Within Stillinger-Weber (force field), a (1 0 0) slab of orthorhombic CdHg2S3 (Imm2) (d_slab = 12.4 Å) is found to have a surface energy of 0.7 J/m².